Calculated properties

According to r2SCAN, Hf₂Zr₂C₃O (C2/m, #12) has a net magnetic moment of 0.0 μB/atom.
At the r2SCAN+U level, Ni2V4O9 (Cc) (remark: the magnetic order is undecided) shows a net magnetic moment of 0.1 μB/atom.
At the HSE06 level, Ba₃InSe₄Cl (I4/mcm, #140) shows a net magnetic moment of 0.0 μB/atom.
At the r2SCAN+rVV10 level, Na₃CuTe₂ (Pnma, #62) shows a net magnetic moment of 0.0 μB/atom.
At the r2SCAN+rVV10 level, ZnInAlS₄ (I4̄, #82) shows a net magnetic moment of 0.0 μB/atom.
At the r2SCAN level, Ti2WTc (Fm-3m) shows a net magnetic moment of 0.0 μB/atom.
According to r2SCAN, Zn4O3Se (I-42m) has a net magnetic moment of 0.0 μB/atom.
According to r2SCANh, CuPt-ordered GaAlAs₂ has a net magnetic moment of 0.0 μB/atom.
At the r2SCAN level, Ni₈Rh₃ (C2/m, #12) shows a net magnetic moment of 0.8 μB/atom.
According to OFR2, Fe₂CoGa (F4̄3m, #216) has a net magnetic moment of 1.3 μB/atom. In experiments on Fe2CoGa (L2_1, Fm-3m), the saturation moment per atom is 1.27 μB.
At the r2SCAN+rVV10 level, La₁₀C₄I₁₅ (P1̄, #2) shows a net magnetic moment of 0.0 μB/atom.
According to r2SCAN, Mg₂PtSi (P6₃/mmc, #194) has a net magnetic moment of 0.0 μB/atom.